When the gas-phase dissociation Nb(O)Me2⁻ → Nb(O)Me + CH3⁻ is calculated with ωB97M-V//ωB97X-D3(BJ) (remark: not checked against measurements; a ground state's spin is unsure), the energy change on dissociation at 0 K is 3.99 eV. We ran transition-state theory on optB88-vdW//r²SCAN+rVV10 on the reaction SiH(NMe2)3 → Si(NMe2)3* + H* (SiH(NMe2)3 = tris(dimethylamino)silane) at a full inhibitor layer of butanethiol (bound by BuSH → C4H9* + S* + ½ H2; 2.7 per nm²), less one molecule per cell, on W (110), bare (10 Pa gas pressure, 1.48 nm² cell) (remark: not checked against measurements; assumes that the H is carried off; the inhibitors move aside, over an unknown barrier; with estimated vibrations) and found that its lg(r_net / s⁻¹) per site, competing pathways excluded, T = 150 °C is 4.3, its lg(r_net / s⁻¹) per site, competing pathways excluded, T = 250 °C is 4.3 and its lg(r_net / s⁻¹) per site, competing pathways excluded, T = 350 °C is 4.2. When the Co_i–Al_Si center in elemental silicon (charge 0, spin 1, about C3v symmetry, nucleus: Si with 4 Si at 2.36 to 2.39 Å and 1 Co at 2.77 Å, 2.77 Å from the atom with the most spin, mean of 3 alike) is calculated with DD-PBE0 on HSE06 geometries (remark: the isotropic part lacks core polarization), the A_iso(²⁹Si) is -10.7 MHz and the ²⁹Si dipolar hyperfine coupling T (A∥ = a_iso + 2T) is -1.07 MHz. When N migration toward the Ni/Si-terminated (111) face of NiSi from just beneath it (axes b < a < c, the most weakly bound atom of an adsorbed layer of 5.2 N atoms/nm² (4 per cell), with the others left on the surface, from its most stable site 2.15 to 4.3 Å deep to that up to 2.15 Å deep) is calculated with BEEF-vdW + harmonic transition-state theory on rescaled rev-vdW-DF2 geometries and vibrations (remark: not checked against measurements; the layer reconstructs the surface, and other reconstructions may be lower), the log₁₀ rate constant (s⁻¹) at 200 °C is 3.9, the log₁₀ rate constant (s⁻¹) at 300 °C is 5.5 and the log₁₀ rate constant (s⁻¹) at 400 °C is 6.6. We ran rev-vdW-DF2//r²SCAN+rVV10 on the reaction O-[C4H12NSi]* + Ru(EtCp)2 → O-Ru(EtCp)* + [C4H12NSi]EtCp (Ru(EtCp)2 = bis(ethylcyclopentadienyl)ruthenium) at a full inhibitor layer of bis(dimethylamino)dimethylsilane (bound by SiMe2(NMe2)2 + H* → SiC4H12N* + C2H7N; 2.0 per nm²) on β-Si3N4(0001) with 6.0 OH and 6.0 NH per nm² (1.50 nm² cell) (remark: not checked against measurements; from a constrained structure, not a true saddle; the slab has a lower form) and found that its ΔE_TS (vs. separated reactants) is 7.75 eV and its surface reaction barrier starting from the adsorbed state is 8.28 eV. We ran PBEsol ΔSCF on r²SCAN+rVV10 geometries on an N atom (bonded to 2 C and Hf; accepting an H bond from O) of intact adsorbed HfCp(NMe2)3 on amorphous HfO2 with 6.7 OH per nm² (coverage 0.84 per nm²) (remark: its lab check passed, but had no case like this; one small patch, and a learned potential made the glass; at best metastable, as a reacted form is lower; a bond of the surface opens) and found that its N 1s binding energy (referenced to the vacuum level of the adsorbate-free surface, calibrated to one measured line) is 402.75 eV. When the surface dissociation step CH3NCH2* + * → CH3NCH* + H* on Al/Rh-terminated RhAl(110) is calculated with RPBE//rev-vdW-DF2, the forward barrier E_a,fwd, referenced to the adsorbed reactant is 0.27 eV and the saddle-point energy with respect to the gaseous reactant is -0.07 eV. When the initial uptake of (2,4-dimethylpentadienyl)(ethylcyclopentadienyl)ruthenium after the inhibitor 3-hexyne (100 Pa; a layer with a one-molecule gap in each cell wherever it stays) on clean Ru(0001) vs. amorphous SiO2 with 4.1 OH/nm² (at 10 Pa precursor) is calculated with transition-state theory on r²SCAN+rVV10 (no better than guessing on published processes) (remark: this method missed its lab check on sticking probabilities; first steps on ideal surfaces, not a film's selectivity; one patch of a glass that a learned potential made; the limits are for a further step that takes 1 s or no time; the slab has a lower form; this approach missed its lab check on selectivity; uptake on Ru(0001) is rough; uptake on SiO2 is rough), the lower bound on the uptake rate on Ru(0001) relative to that on SiO2 at 150 °C, as log10 is -10.4 and the upper end of the range of log10(rate on Ru(0001) / rate on SiO2) for uptake at 150 °C is -2.6. When glide on (110) with slip vector 1/2[1-11] in moly disilicide (space group I4/mmm, tetragonal) (glide-plane interlayer distance 2.33 Å, stretched 3% perpendicular to the slip plane, enthalpy at that constant normal stress) is calculated with RPBE on r²SCAN geometries (remark: not checked against measurements), the unstable SFE with out-of-plane relaxation only is 1842 mJ/m². When an O atom (bonded to 3 Ga; 2.22 Å from the defect) at an O vacancy holding one H (charge -1; as H on metal; the missing O was bonded to 3 Ga; nearest metals Ga at 1.4 Å, Ga at 1.6 Å, Ga at 2.2 Å, Ga at 3.4 Å and Zn at 3.4 Å) in amorphous Ga-Zn oxide (Ga:Zn = 2:1) is calculated with HSE06 on r²SCAN geometries (remark: such values missed their lab check; a learned potential made the glass; metals trap two of the electrons, and in HSE06 such forms are almost never as stable as charge +1), the ¹⁷O quadrupole coupling constant (C_Q) is 6.39 MHz. When the gas-phase DEA channel TaO(OH)3 + e⁻ → TaO(OH)2⁻ + OH is calculated with ωB97M-V//ωB97X-D3(BJ) (remark: not checked against measurements), the minimum energy thermochemically required for the reaction at 0 K is 4.34 eV. When a Ga atom (bonded to 4 O; 3.38 Å from the defect) at an O vacancy holding two H (charge 0; as two H on metals; the missing O was bonded to 3 In; nearest metals In at 1.7 Å, In at 2.3 Å, In at 2.3 Å, In at 3.1 Å and In at 3.6 Å) in amorphous In-Ga-Zn oxide (In:Ga:Zn = 10:1:1) is calculated with HSE06 on r²SCAN geometries (remark: such values missed their lab check; a learned potential made the glass), the nuclear quadrupole coupling constant C_Q of ⁷¹Ga is -10.7 MHz. We ran r²SCAN on PBEsol geometries on amorphous Al2Ca (melt-quenched) (remark: a learned potential made the glass) and found that its rough relative contribution of aluminum to the PDOS at the Fermi level is 52 % and its rough relative contribution of calcium to the PDOS at the Fermi level is 48 %. We ran RPBE//rev-vdW-DF2 on the decomposition of surface-bound HCOOH to surface-bound COOH and H on Mo(110) with 8.9 coadsorbed Cl atoms per nm² (surface cell area 1.12 nm²) (remark: the layer rearranges into a higher form than its reference, and a lower one may exist; it binds differently on the clean surface) and found that its difference in gas-referenced transition-state energy between the covered and clean surfaces (covered − clean) is 2.69 eV. We ran LDA on polar orthorhombic (Pca21) HfO2 with Al on 12.5% of the cation sites and compensating vacancies on 3.12% of the O sites ((111) film at -2% biaxial strain, one quasi-random Hf28Al4O62 cell) (remark: not checked against measurements; a more distorted form of the stress-free polar phase is lower) and found that its a-axis lattice parameter is 5.133 Å, its b-axis length is 4.898 Å and its c lattice parameter is 4.936 Å. We ran r2SCAN on a Ga atom (bonded to 4 O; 3.81 Å from the defect) at interstitial H (charge -1; as H on metal; nearest metals Ga at 1.6 Å, In at 2.9 Å, Zn at 2.9 Å, In at 3.1 Å and Zn at 3.1 Å) in low-density amorphous structure of InGaZnO4 at 4.75 grams per cubic centimetre (remark: such values missed their lab check; a learned potential made the glass; the structure isn't a minimum in HSE06; usually not the lowest form at this charge; includes a lasting rearrangement of the glass) and found that its nuclear quadrupole coupling constant C_Q of ⁷¹Ga is -17.3 MHz and its quadrupolar asymmetry is 0.88. We ran HSE06-D3(BJ)//r²SCAN+rVV10 on the reaction O-Hf(NEtMe)3* + O3 → O-Hf(NEtMe)2(NMeCHMe-OOOH)* (oxidant's insertion; following O-H* + Hf(NEtMe)4 → O-Hf(NEtMe)3* + HNEtMe; the grafted Hf is bonded to one O and one OH of the surface) on α-cristobalite SiO2(101) with single silanols (one OH per surface Si) at 4.9 per nm² (1.63 nm² surface cell) (remark: not checked against measurements; a higher saddle may lie on the way; a spin crossing wasn't calculated; one determinant describes ozone poorly) and found that its relative energy of the transition state (zero = separated reactants) is -0.82 eV and its reverse barrier from an intermediate is 1.66 eV. We ran ωB97M-V//ωB97X-D3(BJ) on the gas-phase dissociation Si2F6⁻ → SiF3⁻ + SiF3 (parent molecule: hexafluorodisilane) (remark: not checked against measurements) and found that its energy change on dissociation at 0 K is 1.80 eV. We ran PBEsol on r²SCAN geometries on an extra Ge atom in fluorosilicate glass (SiOF) with 7% F (charge +2, Fermi level at mid-gap, mean over cells' lowest sites) (remark: not checked against measurements; the glass is a bond-switching model) and found that its dissolution energy relative to bulk Ge is 3.94 eV and its solution energy with a gas-phase Ge atom as reference is -0.21 eV. When Rh–ring bond cleavage in adsorbed Rh(cyclo[CH2CH2CHCHCH2CHCHCH]) on Rh(211), giving Rh* and cyclo[CH2CH2CHCHCH2CHCHCH]* is calculated with harmonic transition-state theory on rev-vdW-DF2 (remark: this method missed its lab check on barriers; the barrier may be too low, as DFT didn't follow the whole path; DFT didn't follow the whole path), the log10 of the forward rate constant in s⁻¹ at 200 °C is 3.2, the log10 of the forward rate constant in s⁻¹ at 300 °C is 5.0, the log10 of the forward rate constant in s⁻¹ at 400 °C is 6.2 and the log10 of the reverse rate constant in s⁻¹ at 300 °C, per site at unit coverages is 5.2. When the reaction Al* + 3 F* + H2O(g) → Al vacancy + AlF2(OH)(g) + HF(g) at a top Al atom (originally bonded to 3 O and 3 F) on fluorinated α-Al2O3 (0001) surface with an F coverage of 15.3 nm⁻² (1.37 nm² surface cell) is calculated with RPBE//r²SCAN+rVV10 (remark: r2SCAN+rVV10 missed its lab check on which materials etch), the overall reaction energy per atom removed is 2.91 eV. We ran rev-vdW-DF2 on the reaction cyclo[C(C)CCC(C)CHCH]* → CCCHCHC(C)CC* on Ru(10-15) (remark: this method missed its lab check) and found that its forward barrier E_a,fwd, referenced to the adsorbed reactant is 1.17 eV. When the gas-phase dissociative ionization e⁻ + GeMe2Br2 → GeMeBr2 + CH3⁺ + 2 e⁻ is calculated with r²SCAN-D4//ωB97X-D3(BJ) (remark: not checked against measurements), the minimum energy thermochemically required for the reaction at 0 K is 13.15 eV. We ran scalar-relativistic r²SCAN on a neutral Ga atom interacting with a neutral Kr atom in vacuum (lowest-energy state found, ratio of the interatomic potential to the unscreened nuclear repulsion) (remark: not checked against measurements) and found that its screening function at an interatomic distance of 0.6 Å is 0.0379, its screening function at an interatomic distance of 0.7 Å is 0.0248, its screening function at an interatomic distance of 0.8 Å is 0.0164, its screening function at an interatomic distance of 0.9 Å is 0.0113, its screening function at an interatomic distance of 1 Å is 0.00803 and its screening function at an interatomic distance of 1.1 Å is 0.00586. We ran transition-state theory on r²SCAN+rVV10 (no better than guessing on published processes) on the initial uptake of bis(ethylbenzene)molybdenum after the inhibitor (dimethylamino)trimethylsilane (100 Pa; a layer with a one-molecule gap in each cell wherever it stays) on clean Mo(110) vs. amorphous SiO2 with 4.1 OH/nm² (at 10 Pa precursor) (remark: this method missed its lab check on sticking probabilities; first steps on ideal surfaces, not a film's selectivity; one patch of a glass that a learned potential made; the slab has a lower form; this approach missed its lab check on selectivity; uptake on Mo(110) may be too high; uptake on SiO2 is rough) and found that its log10 of the uptake rate ratio of Mo(110) to SiO2 at 150 °C is 26.4 and its log10 of the uptake rate ratio of Mo(110) to SiO2 at 250 °C is 22.5. We ran PBEsol on GB diffusion of H in the Σ5 (310)[001] symmetric tilt GB of fcc Ag (remark: the same calculation in r2SCAN missed its lab check) and found that its solute segregation energy from the preferred site in bulk silver (negative for binding) is -0.20 eV. When a Si atom (in SiH; bonded to H, and to 3 Ir of the surface) of reacted SiH2I2 (split into SiH (on Ir), H (on Ir) and 2 × I (on Ir)) on bare (111)-oriented iridium surface (surface coverage 0.98 nm⁻²) is calculated with PBEsol ΔSCF on r²SCAN+rVV10 geometries (remark: its lab check passed, but had no case like this; other products may be lower), the Fermi-referenced Si 2p3/2 XPS binding energy calibrated to a single measured peak is 99.70 eV. When a surface Ge atom (bonded to 2 H and 2 Ge; 0.1 Å above the adsorbate-free surface's top heavy atom) beside reacted SF6 (split into F4S (with no bond to the surface) and 2 × F (on Si)) on Si0.5Ge0.5(100)(2×1) surface with one hydrogen atom bonded to each end of every dimer (surface coverage 0.82 nm⁻²) is calculated with HSE06 ΔSCF on r²SCAN+rVV10 geometries (remark: its lab check passed, but had no case like this; one random arrangement of the alloy; a 3p hole stands in for the 3d one; other products may be lower), the Ge 3d5/2 binding energy (referenced to the vacuum level of the adsorbate-free surface, calibrated to one measured line) is 34.06 eV and the ΔBE(Ge 3d5/2) vs. the substrate peak is 0.37 eV. When the reaction Si-O + HF → Si-F + H-O of one molecule with one Si-O bond in amorphous SiOCN (hydrogen content 11 at.%, cell composition Si40O40N18C10H14) (one typical bond, r = 1.62 Å, θ(Si–O–Si) = 120°, nearest neighbors of attacked Si: 3 O and 1 N, of leaving O: 2 Si) is calculated with PBE0-D3(BJ) on r²SCAN+rVV10 geometries (remark: not checked against measurements; the glass is a bond-switching model), the energy of the pre-reaction complex relative to the gas-phase molecule and the bare glass is -0.42 eV. We ran r2SCAN on wurtzite GaN with substitutional Be on 6.25% of cations, charge-compensated by N vacancies on 2.08% of the N sublattice (stress-free, Ga45Be3N47 SQS supercell, one configuration, monodomain) (remark: the same calculation in r2SCAN+rVV10 missed its lab check) and found that its d33 piezoelectric coefficient is 2.5 pm/V, its d31 piezoelectric coefficient is -1.3 pm/V, its d15 piezoelectric coefficient is -2.8 pm/V and its d33,f with in-plane substrate clamping, along c is 1.92 pm/V. We ran ωB97M(2)//PBE0-D3(BJ) on the gas-phase reaction Zr(NMe2)3(OiPr) → Zr(NMe2)3(OH) + propene (remark: not checked against measurements) and found that its single-step enthalpy barrier at 298 K is 269.1 kJ mol⁻¹. When O interstitial in 1:1:4 (In:Ga:Zn) amorphous In-Ga-Zn oxide (site average, E_F at the conduction-band edge, referenced to ½O2) is calculated with HSE06 (relaxed in HSE06) (remark: a learned potential made the glass; not checked against measurements, and a related check on crystals missed), the energy of formation for charge state 0 is 0.93 eV, the energy of formation for charge state -1 is 0.23 eV and the energy of formation for charge state -2 is -1.21 eV.